Simulation summary

wurtzite AlN with 8.33% Er on the cation sublattice, zero stress, single Al44Er4N48 SQS, monodomain state by DFT-r2SCAN (remark: the same calculation in r2SCAN+rVV10 missed its lab check) → d33 6.9 pm/V, d31 -2.8 pm/V, d15 -2.8 pm/V, thin-film piezoelectric coefficient d33,f along c, substrate-clamped 4.97 pm/V
wurtzite Al0.83Sc0.17N with 4.17% Lu on the cation sublattice, zero stress, single Al38Sc8Lu2N48 SQS, monodomain state by DFT-r2SCAN (remark: the same calculation in r2SCAN+rVV10 missed its lab check) → d33 10.7 pm/V, d31 -4.1 pm/V, d15 -2.7 pm/V, thin-film piezoelectric coefficient d33,f along c, substrate-clamped 6.94 pm/V
wurtzite AlN with Y on 16.7% of the cation sites, with the dopants filling adjacent basal planes in turn, stress-free, Al40Y8N48 cell, single domain by DFT (LDA) (remark: the same calculation in r2SCAN+rVV10 missed its lab check) → d33 7.4 pm/V, d31 -3.1 pm/V, d15 -11.9 pm/V, thin-film piezoelectric coefficient d33,f along c, substrate-clamped 4.91 pm/V
Gd,Ti-codoped polar orthorhombic (Pca2_1) HfO2 with Gd on 6.25% and Ti on 3.12% of the cation sites and compensating vacancies on 1.56% of the O sites, cell and ions relaxed to zero stress, single Hf29Gd2TiO63 SQS cell, single-domain state, 1 along the long axis, 3 along P measured from the fluorite phase by r²SCAN+rVV10 (remark: not checked against measurements) → d33 -1.6 pm/V, d31 -2.6 pm/V, d32 -1.7 pm/V, d15 -2.1 pm/V, d24 7.9 pm/V, thin-film piezoelectric coefficient d33,f along c, substrate-clamped -2.97 pm/V
polar orthorhombic (Pca21) Hf0.5Zr0.5O2 with Y on 6.25% of the cation sites, Sc on 6.25% of the cation sites and compensating vacancies on 3.12% of the O sites, stress-free, one quasi-random Hf14Zr14Y2Sc2O62 cell, single domain, axis 1 the long one and 3 along the polarization as counted from fluorite by r²SCAN+rVV10 (remark: not checked against measurements; the polar phase is strongly distorted; functionals disagree widely) → d33 0.4 pm/V, thin-film piezoelectric coefficient d33,f along c, substrate-clamped 1.89 pm/V
wurtzite Al0.83Sc0.17N with 16.7% Gd on the cation sublattice, zero stress, single Al32Sc8Gd8N48 SQS, monodomain state by DFT-PBEsol (remark: the same calculation in r2SCAN+rVV10 missed its lab check) → d33 19.5 pm/V, d31 -7.8 pm/V, d15 -4.5 pm/V, thin-film piezoelectric coefficient d33,f along c, substrate-clamped 10.46 pm/V
wurtzite AlN with Zn on 25% of the cation sites and Ge on 25% of the cation sites, stress-free, one quasi-random Al24Zn12Ge12N48 cell, single domain by DFT-PBEsol (remark: the same calculation in r2SCAN+rVV10 missed its lab check) → d33 3.8 pm/V, d31 -1.8 pm/V, d15 -3.7 pm/V, thin-film piezoelectric coefficient d33,f along c, substrate-clamped 2.74 pm/V
polar orthorhombic (Pca21) Hf0.5Zr0.5O2 with Ga on 18.8% of the cation sites and compensating vacancies on 4.69% of the O sites, cell and ions relaxed to zero stress, single Hf13Zr13Ga6O61 SQS cell, single-domain state, 1 along the long axis, 3 along P measured from the fluorite phase by DFT-r2SCAN (remark: not checked against measurements) → d33 -3.8 pm/V, d31 -2.9 pm/V, d32 -1.3 pm/V, d15 -2.4 pm/V, d24 6.5 pm/V, thin-film piezoelectric coefficient d33,f along c, substrate-clamped -4.87 pm/V